First-principles data

AlMo3 (space group #223) (Cr3Si-type structure, in tension along [100], other stresses relaxed) was studied in RPBE, where its Cauchy stress at 1% tensile strain equals 3.47 GPa, its Cauchy stress at 2.5% tensile strain equals 8.26 GPa, its Cauchy stress at 5% tensile strain equals 15.3 GPa, its Cauchy stress at 7.5% tensile strain equals 21.1 GPa, its Cauchy stress at 10% tensile strain equals 25.9 GPa and its Cauchy stress at 12.5% tensile strain equals 29.7 GPa.

Within DFT (PBEsol), CdS (space group P63mc) (wurtzite structure, in tension along [2-1-10], other stresses relaxed) is found to have a Cauchy stress at 20.9% tensile strain of 6.27 GPa and a Cauchy stress at 21.2% tensile strain of 6.01 GPa.

ZnS (zinc sulphide) (space group #216) (in tension along [111], other stresses relaxed) was studied in DFT (PBEsol), where its Cauchy stress at 1% tensile strain equals 1.22 GPa, its Cauchy stress at 2.5% tensile strain equals 3.02 GPa, its Cauchy stress at 5% tensile strain equals 5.94 GPa, its Cauchy stress at 7.5% tensile strain equals 8.69 GPa, its Cauchy stress at 10% tensile strain equals 11.1 GPa and its Cauchy stress at 12.5% tensile strain equals 12.8 GPa.

VAl3 (vanadium trialuminide) (space group #139) (D022 structure, in tension along [110], other stresses relaxed) was studied in r2SCAN meta-GGA, where its Cauchy stress at 15% tensile strain equals 24.5 GPa, its Cauchy stress at 17.5% tensile strain equals 25.5 GPa, its Cauchy stress at 20% tensile strain equals 25.3 GPa and its Cauchy stress at 22.5% tensile strain equals 23.8 GPa.

Within RPBE, Si3N4 (space group P31c) (α-Si3N4-type structure, in tension along [10-10], other stresses relaxed) is found to have a Cauchy stress at 1% tensile strain of 3.34 GPa, a Cauchy stress at 2.5% tensile strain of 8.39 GPa, a Cauchy stress at 5% tensile strain of 16.8 GPa, a Cauchy stress at 7.5% tensile strain of 24.9 GPa, a Cauchy stress at 10% tensile strain of 32.7 GPa and a Cauchy stress at 12.5% tensile strain of 39.5 GPa.

Within RPBE, RuSi (ruthenium monosilicide) (space group #221) (under a constant hydrostatic tension of 2 GPa, in tension along [100], other stresses relaxed, stress and strain counted from the hydrostatic state) (remark: past the first instability in r2SCAN) is found to have a Cauchy stress at 8.8% tensile strain of 24.6 GPa, a Cauchy stress at 10% tensile strain of 24.9 GPa and a Cauchy stress at 12.5% tensile strain of 24.2 GPa.

CaO (space group Fm-3m) (in tension along [111], other stresses relaxed) was studied in DFT (PBEsol) (remark: past the first instability in r2SCAN), where its Cauchy stress at 35% tensile strain equals 52.3 GPa, its Cauchy stress at 37.5% tensile strain equals 53.2 GPa, its Cauchy stress at 40% tensile strain equals 53.6 GPa, its Cauchy stress at 42.5% tensile strain equals 53.7 GPa, its Cauchy stress at 45% tensile strain equals 53.3 GPa and its Cauchy stress at 47.5% tensile strain equals 53.0 GPa.

Within RPBE, CuAl2 (copper dialuminide) (space group #140) (C16 structure, in tension along [001], other stresses relaxed) is found to have a Cauchy stress at 11.2% tensile strain of 7.42 GPa, a Cauchy stress at 11.9% tensile strain of 7.33 GPa and a Cauchy stress at 12.5% tensile strain of 7.03 GPa.

NbSi2 (niobium disilicide) (space group #180) (C40 structure, in tension along [0001], other stresses relaxed) was studied in RPBE (remark: past the first instability in r2SCAN), where its Cauchy stress at 17.5% tensile strain equals 33.1 GPa, its Cauchy stress at 20% tensile strain equals 33.3 GPa and its Cauchy stress at 22.5% tensile strain equals 32.3 GPa.

Ordered Ni-for-Ru substitution (1 per 16 Ru sites) in Ru (ruthenium) (space group #194) (neutral Ru15Ni cell of symmetry P-6m2, in tension along [0001], other stresses relaxed) was studied in RPBE, where its Cauchy stress at 1% tensile strain equals 4.80 GPa, its Cauchy stress at 2.5% tensile strain equals 11.5 GPa, its Cauchy stress at 5% tensile strain equals 21.4 GPa, its Cauchy stress at 7.5% tensile strain equals 29.4 GPa, its Cauchy stress at 8.8% tensile strain equals 32.1 GPa and its Cauchy stress at 10% tensile strain equals 33.0 GPa.

Within DFT (PBEsol), MgAl2O4 (magnesium aluminate) (space group #227) (spinel structure, in tension along [111], other stresses relaxed) is found to have a Cauchy stress at 1% tensile strain of 3.43 GPa, a Cauchy stress at 2.5% tensile strain of 8.48 GPa, a Cauchy stress at 5% tensile strain of 16.6 GPa, a Cauchy stress at 7.5% tensile strain of 24.3 GPa, a Cauchy stress at 10% tensile strain of 31.4 GPa and a Cauchy stress at 12.5% tensile strain of 37.3 GPa.

Within RPBE, Ti2N (dititanium nitride) (space group #136) (anti-rutile-type structure, in tension along [001], other stresses relaxed) is found to have a Cauchy stress at 30% tensile strain of 36.3 GPa, a Cauchy stress at 32.5% tensile strain of 35.9 GPa and a Cauchy stress at 35% tensile strain of 35.4 GPa.

An ordered alloy with O on 1 of 8 N sites in TiN (space group Fm-3m) (neutral Ti8N7O cell of symmetry Fm-3m, in tension along [100], other stresses relaxed) was studied in DFT (PBEsol), where its Cauchy stress at 15% tensile strain equals 30.4 GPa and its Cauchy stress at 17.5% tensile strain equals 29.4 GPa.